## one CO molecule on free-standing monolayer h-BN with a ten-atom hole (two fused rings) whose 8 rim atoms each carry one H, the relaxed defect's two sides differ, and one is called the upper
rev-vdW-DF2 on r2SCAN+rVV10 geometries results
remark: r2SCAN+rVV10 missed its lab check on the few such cases measured; partly strain, at r2SCAN+rVV10's lattice constant
transition-state energy E$_{TS}$ for crossing the membrane, relative to the free gas: 0.138 eV
barrier to pass through the sheet from its physisorption well on the upper side: 0.27 eV